Simulation summary

Task: estimate the WC result for the (11$\bar{2}$0) face of In$_{2}$CTe in R3m, no. 160 (d$_{slab}$ = 3.9 Å) (remark: doubtful: it includes the strain energy of another functional's geometry).
Answer: surface energy γ 0.50 J/m2

Task: estimate the revTPSS result for the (11$\bar{2}$0) face of Pb$_{2}$SeTe in R$\bar{3}$m, no. 166 (d$_{slab}$ = 8.9 Å) (remark: doubtful: it includes the strain energy of another functional's geometry).
Answer: surface energy γ 0.32 J/m2

Q: What does PBE give for the (0001) surface of C40 NbSi2 in P6422 (8.8 Å film) (remark: doubtful: it includes the strain energy of another functional's geometry)?
A: The surface energy γ is 2.22 J/m2.

Task: estimate the MACE-MPA-0 (machine-learned potential) result for the (100) surface of SnGeO4 in Cmmm (16.3 Å film).
Answer: surface energy γ 0.99 J/m2

Q: What does PBE give for the (010) surface of In2GaAlSb4 in Cm (4.5 Å film)?
A: The surface energy γ is 0.33 J/m2.

Task: estimate the MACE-MPA-0 (machine-learned potential) result for CeCu₂Ge₂ (100) in I4/mmm (film 8.2 angstroms in thickness).
Answer: surface energy γ 1.29 J/m2

Q: What does PBE give for the (11-20) surface of GaAlN2 in P3m1 (7.9 Å film)?
A: The surface energy γ is 1.91 J/m2.

Task: estimate the PBEsol result for the (10-10) surface of CoAu3Cu2Sn6 in P-3m1 (10.8 Å film).
Answer: surface energy γ 0.87 J/m2

Q: What does MACE-MPA-0+D3(BJ) (machine-learned potential) give for the (11$\bar{2}$0) face of Al$_{2}$CS in P3m1, no. 156 (d$_{slab}$ = 3.5 Å)?
A: The surface energy γ is 1.21 J/m2.

Q: What does r2SCAN+rVV10 give for the (010) surface of Ga3P2Sb in Imm2 (6.1 Å film) (remark: doubtful: it includes the strain energy of another functional's geometry)?
A: The surface energy γ is 1.01 J/m2.

Q: What does PBE give for the (10$\bar{1}$0) face of WTiN$_{2}$ in P$\bar{3}$m1, no. 164 (d$_{slab}$ = 9.8 Å)?
A: The surface energy γ is 1.20 J/m2.

Q: What does PBE+D4 give for the (11$\bar{2}$0) face of InGaAlAs$_{3}$ in P3m1, no. 156 (d$_{slab}$ = 8.2 Å)?
A: The surface energy γ is 0.75 J/m2.

Q: What does PBE give for the (11$\bar{2}$0) face of scandium aluminate (ScAlO$_{3}$) in R3c, no. 161 (d$_{slab}$ = 7.6 Å) (remark: doubtful: it includes the strain energy of another functional's geometry)?
A: The surface energy γ is 1.41 J/m2.

Task: estimate the PBE result for the (001) face of rock-salt tantalum monocarbide (d$_{slab}$ = 8.9 Å) (remark: doubtful: it includes the strain energy of another functional's geometry).
Answer: surface energy γ 1.52 J/m2
Experiment gives TaC (phase not stated) a mean surface energy of 1.29 J/m² (1373 K).

Q: What does PET-MAD-S 1.6 (machine-learned potential) give for the (100) face of hafnium dioxide (HfO$_{2}$) in Pca2$_{1}$, no. 29 (d$_{slab}$ = 5.3 Å)?
A: The surface energy γ is 1.41 J/m2.

Q: What does rev-vdW-DF2 give for the (10-10) surface of AlInO3 in P63/mmc (8.5 Å film) (remark: doubtful: it includes the strain energy of another functional's geometry)?
A: The surface energy γ is 1.14 J/m2.

Q: What does PBEsol give for the (100) face of TiCuAl$_{2}$ in Pmn2$_{1}$, no. 31 (d$_{slab}$ = 4.1 Å)?
A: The surface energy γ is 1.70 J/m2.

Task: estimate the PBEsol result for the (100) surface of LaNi2Si2 in I4/mmm (6.1 Å film).
Answer: surface energy γ 1.63 J/m2

Q: What does WC give for the (100) face of PdZnAl$_{4}$ in I422, no. 97 (d$_{slab}$ = 12.4 Å) (remark: doubtful: it includes the strain energy of another functional's geometry)?
A: The surface energy γ is 1.35 J/m2.

Task: estimate the PW91 result for the (110) surface of FeCoNi2 in Pmmm (4.0 Å film) (remark: doubtful: it includes the strain energy of another functional's geometry).
Answer: surface energy γ 2.29 J/m2

Task: estimate the PET-OMAD-S (machine-learned potential) result for the (100) surface of Ga2AlPAs2 in I-4m2 (5.9 Å film).
Answer: surface energy γ 0.79 J/m2

Q: What does MS2 give for the (11$\bar{2}$0) face of Ta$_{2}$CAl in R$\bar{3}$m, no. 166 (d$_{slab}$ = 9.2 Å) (remark: doubtful: it includes the strain energy of another functional's geometry)?
A: The surface energy γ is 2.78 J/m2.

Q: What does LDA give for the (11$\bar{2}$0) face of Ti$_{2}$SiGe in P$\bar{6}$m2, no. 187 (d$_{slab}$ = 5.2 Å) (remark: doubtful: it includes the strain energy of another functional's geometry)?
A: The surface energy γ is 1.97 J/m2.

Q: What does EAM (force field) give for the (11$\bar{2}$0) face of AlCu in R$\bar{3}$m, no. 166 (d$_{slab}$ = 4.1 Å)?
A: The surface energy γ is 1.54 J/m2.